Computed values

the gas-phase reaction Si(OMe)3(OSiH3) → Si(OMe)3 + OSiH3 by a collision-limit estimate on r²SCAN-D4//PBE0-D3(BJ) (remark: not checked against measurements) => log10 of an upper bound on the high-pressure rate constant in s⁻¹ (200 °C) -42.7, log10 of an upper bound on the high-pressure rate constant in s⁻¹ (300 °C) -31.9, log10 of an upper bound on the high-pressure rate constant in s⁻¹ (400 °C) -24.3
gas-phase reaction As(NMe2)2 → As(NMe2) + NMe2 by a collision-limit estimate on ωB97M-V//PBE0-D3(BJ) (remark: not checked against measurements; spin-contaminated; a ground state's spin is unsure) => log10 of an upper bound on the high-pressure rate constant in s⁻¹ (200 °C) -6.7, log10 of an upper bound on the high-pressure rate constant in s⁻¹ (300 °C) -2.2, log10 of an upper bound on the high-pressure rate constant in s⁻¹ (400 °C) 0.8
gas-phase reaction SnCl3(OiPr) → SnCl3 + OiPr by a collision-limit estimate on CCSD(T)//PBE0-D3(BJ) (remark: not checked against measurements) => log10 of an upper bound on the high-pressure rate constant in s⁻¹ (200 °C) -16.3, log10 of an upper bound on the high-pressure rate constant in s⁻¹ (300 °C) -10.0, log10 of an upper bound on the high-pressure rate constant in s⁻¹ (400 °C) -5.6
the gas-phase reaction Nb(NtBu)Et3 → Nb(NtBu)Et2 + Et by a collision-limit estimate on PBE0-D3(BJ) (remark: not checked against measurements) => log10 of an upper bound on the high-pressure rate constant in s⁻¹ (200 °C) -9.8, log10 of an upper bound on the high-pressure rate constant in s⁻¹ (300 °C) -4.6, log10 of an upper bound on the high-pressure rate constant in s⁻¹ (400 °C) -1.0
gas-phase reaction VCl3(NH2) → VCl3 + NH2 by a collision-limit estimate on r²SCAN-D4//PBE0-D3(BJ) (remark: not checked against measurements) => log10 of an upper bound on the high-pressure rate constant in s⁻¹ (200 °C) -15.8, log10 of an upper bound on the high-pressure rate constant in s⁻¹ (300 °C) -9.9, log10 of an upper bound on the high-pressure rate constant in s⁻¹ (400 °C) -5.9
gas-phase reaction ZrCl(OMe)3 → Zr(OMe)3 + Cl by a collision-limit estimate on ωB97M-V//PBE0-D3(BJ) (remark: not checked against measurements) => log10 of an upper bound on the high-pressure rate constant in s⁻¹ (200 °C) -37.9, log10 of an upper bound on the high-pressure rate constant in s⁻¹ (300 °C) -28.1, log10 of an upper bound on the high-pressure rate constant in s⁻¹ (400 °C) -21.3
the gas-phase reaction GeCl3I → GeCl3 + I by a collision-limit estimate on ωB97M(2)//PBE0-D3(BJ) (remark: not checked against measurements) => log10 of an upper bound on the high-pressure rate constant in s⁻¹ (200 °C) -10.8, log10 of an upper bound on the high-pressure rate constant in s⁻¹ (300 °C) -5.9, log10 of an upper bound on the high-pressure rate constant in s⁻¹ (400 °C) -2.6
the gas-phase reaction GeH3(NEtMe) → GeH2(NEtMe) + H by a collision-limit estimate on ωB97M-V//PBE0-D3(BJ) (remark: not checked against measurements) => log10 of an upper bound on the high-pressure rate constant in s⁻¹ (200 °C) -19.5, log10 of an upper bound on the high-pressure rate constant in s⁻¹ (300 °C) -13.2, log10 of an upper bound on the high-pressure rate constant in s⁻¹ (400 °C) -8.7
gas-phase reaction WCl3(OiPr)3 → WCl2(OiPr)3 + Cl by a collision-limit estimate on r²SCAN-D4//PBE0-D3(BJ) (remark: not checked against measurements; the functionals disagree widely) => log10 of an upper bound on the high-pressure rate constant in s⁻¹ (200 °C) -18.2, log10 of an upper bound on the high-pressure rate constant in s⁻¹ (300 °C) -12.0, log10 of an upper bound on the high-pressure rate constant in s⁻¹ (400 °C) -7.6
gas-phase reaction GaCl2(OiPr) → GaCl(OiPr) + Cl by a collision-limit estimate on r²SCAN-D4//PBE0-D3(BJ) (remark: not checked against measurements) => log10 of an upper bound on the high-pressure rate constant in s⁻¹ (200 °C) -27.7, log10 of an upper bound on the high-pressure rate constant in s⁻¹ (300 °C) -19.9, log10 of an upper bound on the high-pressure rate constant in s⁻¹ (400 °C) -14.5
gas-phase reaction [Ca(NH2)2]2 → 2 Ca(NH2)2 by a collision-limit estimate on r²SCAN-D4//PBE0-D3(BJ) (remark: not checked against measurements) => log10 of an upper bound on the high-pressure rate constant in s⁻¹ (200 °C) -11.9, log10 of an upper bound on the high-pressure rate constant in s⁻¹ (300 °C) -6.4, log10 of an upper bound on the high-pressure rate constant in s⁻¹ (400 °C) -2.5
the gas-phase reaction TiCl3(OSiH3) → TiCl3 + OSiH3 by a collision-limit estimate on ωB97M-V//PBE0-D3(BJ) (remark: not checked against measurements; unsure, as CCSD(T) disagrees) => log10 of an upper bound on the high-pressure rate constant in s⁻¹ (200 °C) -29.0, log10 of an upper bound on the high-pressure rate constant in s⁻¹ (300 °C) -20.6, log10 of an upper bound on the high-pressure rate constant in s⁻¹ (400 °C) -14.8
gas-phase reaction IrCl2 → IrCl + Cl by a collision-limit estimate on CCSD(T)//PBE0-D3(BJ) (remark: not checked against measurements; spin-orbit coupling is treated only roughly) => log10 of an upper bound on the high-pressure rate constant in s⁻¹ (200 °C) -26.2, log10 of an upper bound on the high-pressure rate constant in s⁻¹ (300 °C) -18.7, log10 of an upper bound on the high-pressure rate constant in s⁻¹ (400 °C) -13.4
gas-phase reaction SnMe3(SiMe3) → SnMe3 + SiMe3 by a collision-limit estimate on r²SCAN-D4//PBE0-D3(BJ) (remark: not checked against measurements) => log10 of an upper bound on the high-pressure rate constant in s⁻¹ (200 °C) -9.9, log10 of an upper bound on the high-pressure rate constant in s⁻¹ (300 °C) -4.9, log10 of an upper bound on the high-pressure rate constant in s⁻¹ (400 °C) -1.4
gas-phase reaction BiMe2Cl → BiMe2 + Cl by a collision-limit estimate on r²SCAN-D4//PBE0-D3(BJ) (remark: not checked against measurements) => log10 of an upper bound on the high-pressure rate constant in s⁻¹ (200 °C) -20.1, log10 of an upper bound on the high-pressure rate constant in s⁻¹ (300 °C) -13.7, log10 of an upper bound on the high-pressure rate constant in s⁻¹ (400 °C) -9.3
gas-phase reaction InCl2(NHtBu) → InCl2 + NHtBu by a collision-limit estimate on ωB97M(2)//PBE0-D3(BJ) (remark: not checked against measurements) => log10 of an upper bound on the high-pressure rate constant in s⁻¹ (200 °C) -10.8, log10 of an upper bound on the high-pressure rate constant in s⁻¹ (300 °C) -5.5, log10 of an upper bound on the high-pressure rate constant in s⁻¹ (400 °C) -1.7
gas-phase reaction ReF3 → ReF2 + F by a collision-limit estimate on ωB97M-V//PBE0-D3(BJ) (remark: not checked against measurements) => log10 of an upper bound on the high-pressure rate constant in s⁻¹ (200 °C) -32.6, log10 of an upper bound on the high-pressure rate constant in s⁻¹ (300 °C) -24.0, log10 of an upper bound on the high-pressure rate constant in s⁻¹ (400 °C) -18.0
gas-phase reaction ZrH2 → ZrH + H by a collision-limit estimate on r²SCAN-D4//PBE0-D3(BJ) (remark: not checked against measurements; a ground state's spin is unsure; spin-orbit coupling is treated only roughly) => log10 of an upper bound on the high-pressure rate constant in s⁻¹ (200 °C) -15.8, log10 of an upper bound on the high-pressure rate constant in s⁻¹ (300 °C) -10.3, log10 of an upper bound on the high-pressure rate constant in s⁻¹ (400 °C) -6.4
the gas-phase reaction IrCp(CO)(CNMe) → IrCp(CO) + CNMe, CNMe: methyl isocyanide by a collision-limit estimate on PBE0-D3(BJ) (remark: not checked against measurements; a ground state's spin is unsure) => log10 of an upper bound on the high-pressure rate constant in s⁻¹ (200 °C) -14.2, log10 of an upper bound on the high-pressure rate constant in s⁻¹ (300 °C) -8.5, log10 of an upper bound on the high-pressure rate constant in s⁻¹ (400 °C) -4.5
gas-phase reaction ZnH(NEtMe) → Zn(NEtMe) + H by a collision-limit estimate on CCSD(T)//PBE0-D3(BJ) (remark: not checked against measurements) => log10 of an upper bound on the high-pressure rate constant in s⁻¹ (200 °C) -21.9, log10 of an upper bound on the high-pressure rate constant in s⁻¹ (300 °C) -15.1, log10 of an upper bound on the high-pressure rate constant in s⁻¹ (400 °C) -10.3
gas-phase reaction Zn(NMe2)(OiPr) → Zn(OiPr) + NMe2 by a collision-limit estimate on CCSD(T)//PBE0-D3(BJ) (remark: not checked against measurements) => log10 of an upper bound on the high-pressure rate constant in s⁻¹ (200 °C) -14.0, log10 of an upper bound on the high-pressure rate constant in s⁻¹ (300 °C) -8.2, log10 of an upper bound on the high-pressure rate constant in s⁻¹ (400 °C) -4.2
the gas-phase reaction TaF4Cl → TaF3Cl + F by a collision-limit estimate on PBE0-D3(BJ) (remark: not checked against measurements) => log10 of an upper bound on the high-pressure rate constant in s⁻¹ (200 °C) -43.3, log10 of an upper bound on the high-pressure rate constant in s⁻¹ (300 °C) -32.6, log10 of an upper bound on the high-pressure rate constant in s⁻¹ (400 °C) -25.1
gas-phase reaction Ti(MeCp)(NEt2)3 → Ti(MeCp)(NEt2)2 + NEt2 by a collision-limit estimate on ωB97M(2)//PBE0-D3(BJ) (remark: not checked against measurements) => log10 of an upper bound on the high-pressure rate constant in s⁻¹ (200 °C) -9.1, log10 of an upper bound on the high-pressure rate constant in s⁻¹ (300 °C) -3.8, log10 of an upper bound on the high-pressure rate constant in s⁻¹ (400 °C) -0.1
gas-phase reaction [La(NEt2)3]2 → 2 La(NEt2)3 by a collision-limit estimate on ωB97M-V//PBE0-D3(BJ) (remark: not checked against measurements) => log10 of an upper bound on the high-pressure rate constant in s⁻¹ (200 °C) -2.5, log10 of an upper bound on the high-pressure rate constant in s⁻¹ (300 °C) 1.6, log10 of an upper bound on the high-pressure rate constant in s⁻¹ (400 °C) 4.5